Formula  Symmetry  System  Theory  Remark  Result
LuNiSn  Pnma  r2SCAN-relaxed structure, b < a < c  HSE06 + Boltzmann transport with a constant mean free path  the same calculation in r2SCAN missed its lab check  ordinary weak-field Hall coefficient at 295 K (negative if electron-like) (field along a) 5.04 ×10⁻¹⁰ m³/C; ordinary weak-field Hall coefficient at 295 K (negative if electron-like) (field along b) -0.444 ×10⁻¹⁰ m³/C; ordinary weak-field Hall coefficient at 295 K (negative if electron-like) (field along c) 1.27 ×10⁻¹⁰ m³/C; ordinary weak-field Hall coefficient at 295 K (negative if electron-like) (averaged over directions) 1.96 ×10⁻¹⁰ m³/C
rock-salt tantalum(IV) carbide  -  geometry optimized at the r²SCAN level  HSE06 + Boltzmann transport with a constant mean free path  the same calculation in r2SCAN missed its lab check  ordinary weak-field Hall coefficient at 295 K (negative if electron-like) -0.978 ×10⁻¹⁰ m³/C
CaAl2Ge2  P-3m1  r2SCAN structure  HSE06 + Boltzmann transport with a constant relaxation time  the same calculation in r2SCAN missed its lab check on Hall coefficients for a constant mean free path; its Fermi surface is small, so slight doping could change this greatly; the mean Hall coefficient's sign depends on the scattering that is assumed; so anisotropic that a polycrystal's value can lie far from the mean  ordinary weak-field Hall coefficient at 295 K (negative if electron-like) (field along a) 178 ×10⁻¹⁰ m³/C; ordinary weak-field Hall coefficient at 295 K (negative if electron-like) (field along c) 200 ×10⁻¹⁰ m³/C; ordinary weak-field Hall coefficient at 295 K (negative if electron-like) (averaged over directions) 186 ×10⁻¹⁰ m³/C
β-ZrNiH  Cmcm  at the r2SCAN equilibrium geometry, lattice constants ordered a < c < b  r2SCAN+SOC + Boltzmann transport with a constant mean free path  the same calculation in r2SCAN missed its lab check; so anisotropic that a polycrystal's value can lie far from the mean  ordinary weak-field Hall coefficient at 295 K (negative if electron-like) (field along a) -0.665 ×10⁻¹⁰ m³/C; ordinary weak-field Hall coefficient at 295 K (negative if electron-like) (field along b) 0.188 ×10⁻¹⁰ m³/C; ordinary weak-field Hall coefficient at 295 K (negative if electron-like) (field along c) 1.97 ×10⁻¹⁰ m³/C; ordinary weak-field Hall coefficient at 295 K (negative if electron-like) (averaged over directions) 0.497 ×10⁻¹⁰ m³/C
Cu₃Sn  P6₃/mmc  geometry optimized at the r²SCAN level  HSE06 + Boltzmann transport with a constant relaxation time  the same calculation in r2SCAN missed its lab check on Hall coefficients for a constant mean free path  ordinary weak-field Hall coefficient at 295 K (negative if electron-like) (field along a) 1.15 ×10⁻¹⁰ m³/C; ordinary weak-field Hall coefficient at 295 K (negative if electron-like) (field along c) 0.886 ×10⁻¹⁰ m³/C; ordinary weak-field Hall coefficient at 295 K (negative if electron-like) (averaged over directions) 1.06 ×10⁻¹⁰ m³/C
Nb5Cu4Si4  I4/m  r2SCAN structure  LAK + Boltzmann transport with a constant relaxation time  the same calculation in r2SCAN missed its lab check on Hall coefficients for a constant mean free path  ordinary weak-field Hall coefficient at 295 K (negative if electron-like) (field along a) 1.28 ×10⁻¹⁰ m³/C; ordinary weak-field Hall coefficient at 295 K (negative if electron-like) (field along c) -11.6 ×10⁻¹⁰ m³/C; ordinary weak-field Hall coefficient at 295 K (negative if electron-like) (averaged over directions) -3.00 ×10⁻¹⁰ m³/C
TiOsSi  Ima2  crystal structure from r2SCAN, cell edges c, a, b in order of increasing length  LAK + Boltzmann transport with a constant mean free path  the same calculation in r2SCAN missed its lab check; a component's sign depends on the scattering that is assumed; so anisotropic that a polycrystal's value can lie far from the mean  ordinary weak-field Hall coefficient at 295 K (negative if electron-like) (field along a) 0.397 ×10⁻¹⁰ m³/C; ordinary weak-field Hall coefficient at 295 K (negative if electron-like) (field along b) 5.57 ×10⁻¹⁰ m³/C; ordinary weak-field Hall coefficient at 295 K (negative if electron-like) (field along c) -10.1 ×10⁻¹⁰ m³/C; ordinary weak-field Hall coefficient at 295 K (negative if electron-like) (averaged over directions) -1.39 ×10⁻¹⁰ m³/C
MgZn2-type BaMg₂  -  geometry optimized at the r²SCAN level  r2SCAN + Boltzmann transport with a constant relaxation time  this method missed its lab check on Hall coefficients for a constant mean free path; so anisotropic that a polycrystal's value can lie far from the mean  ordinary weak-field Hall coefficient at 295 K (negative if electron-like) (field along a) 5.51 ×10⁻¹⁰ m³/C; ordinary weak-field Hall coefficient at 295 K (negative if electron-like) (field along c) 4.41 ×10⁻¹⁰ m³/C; ordinary weak-field Hall coefficient at 295 K (negative if electron-like) (averaged over directions) 5.15 ×10⁻¹⁰ m³/C
Cu₂Al₃  P3̄m1  geometry optimized at the r²SCAN level  PBEsol + Boltzmann transport with a constant relaxation time  the same calculation in r2SCAN missed its lab check on Hall coefficients for a constant mean free path  ordinary weak-field Hall coefficient at 295 K (negative if electron-like) (field along a) 1.84 ×10⁻¹⁰ m³/C; ordinary weak-field Hall coefficient at 295 K (negative if electron-like) (field along c) 1.65 ×10⁻¹⁰ m³/C; ordinary weak-field Hall coefficient at 295 K (negative if electron-like) (averaged over directions) 1.78 ×10⁻¹⁰ m³/C
WNiP  P6̄2m  geometry optimized at the r²SCAN level  PBEsol + Boltzmann transport with a constant mean free path  the same calculation in r2SCAN missed its lab check  ordinary weak-field Hall coefficient at 295 K (negative if electron-like) (field along a) -4.56 ×10⁻¹⁰ m³/C; ordinary weak-field Hall coefficient at 295 K (negative if electron-like) (field along c) -5.18 ×10⁻¹⁰ m³/C; ordinary weak-field Hall coefficient at 295 K (negative if electron-like) (averaged over directions) -4.77 ×10⁻¹⁰ m³/C
Mo₂OsB₂  Pnnm  crystal structure from r2SCAN, cell edges c, a, b in order of increasing length  r2SCAN + Boltzmann transport with a constant mean free path  this method missed its lab check; the bands' parts of the mean Hall coefficient nearly cancel, so unequal scattering could change even its sign  ordinary weak-field Hall coefficient at 295 K (negative if electron-like) (field along a) -2.25 ×10⁻¹⁰ m³/C; ordinary weak-field Hall coefficient at 295 K (negative if electron-like) (field along b) -0.135 ×10⁻¹⁰ m³/C; ordinary weak-field Hall coefficient at 295 K (negative if electron-like) (field along c) -0.008 ×10⁻¹⁰ m³/C; ordinary weak-field Hall coefficient at 295 K (negative if electron-like) (averaged over directions) -0.797 ×10⁻¹⁰ m³/C
HfIrGe  Pnma  r2SCAN-relaxed structure, b < a < c  r2SCAN+SOC + Boltzmann transport with a constant relaxation time  the same calculation in r2SCAN missed its lab check on Hall coefficients for a constant mean free path; the mean Hall coefficient's sign depends on the scattering that is assumed  ordinary weak-field Hall coefficient at 295 K (negative if electron-like) (field along a) 0.804 ×10⁻¹⁰ m³/C; ordinary weak-field Hall coefficient at 295 K (negative if electron-like) (field along b) 0.259 ×10⁻¹⁰ m³/C; ordinary weak-field Hall coefficient at 295 K (negative if electron-like) (field along c) 0.102 ×10⁻¹⁰ m³/C; ordinary weak-field Hall coefficient at 295 K (negative if electron-like) (averaged over directions) 0.388 ×10⁻¹⁰ m³/C